Computed values

HSE06 predicts that Mg_Ag in IrAgCu6 (P4/mmm) (1 of 4 replaced) has a substitution energy of -0.5 eV.